r2SCAN gives Ir3Co7 in P3m1 (under 5 GPa pressure) a relative change in volume ΔV/V_0 of -1.864 %.
LAK predicts that Ba3HfTi2O9 in P4mm has a calculated band gap of 2.3 eV.
RPBE gives Al5InN6 in P31m a calculated band gap of 2.9 eV.
PBE gives LiCrAsI in P3m1 a length of lattice vector a of 3.828 angstrom, a c-axis lattice parameter of 6.883 angstrom, a density of 4.957 g/cm3 and an average nearest-neighbor distance of 2.677 angstrom.